Simulation summary

DFT (r2SCAN) run on CdGePAs [P1] finished: formation energy from the elements = -0.15 eV/atom
PET-OMat-S (machine-learned potential) run on CaRuCoO6 [P-31m] finished: B_0 = 86 GPa